Calculated properties

r²SCAN+rVV10 predicts that Co on the Mn site (CoMn) (site 4 of 4) in HfMn8Ta3 (P3m1) (12.5% Co-doped) (remark: doubtful: the cells may be in different spin or electronic states, so their differences needn't come from the stated change) has a density of states within about 0.4 eV of the Fermi level of 0.761 states/eV per atom, a spin polarisation near the Fermi level of 20.86 % and a net spin moment of the cell of 11.88 μB.
PBEsol predicts that Ag6Al6La2Y (Fmmm) has a density of states within about 0.4 eV of the Fermi level of 0.556 states/eV per atom and an energy of mixing from YAg2Al2 and LaAg2Al2 in the I4/mmm structure of 0.399 meV/atom.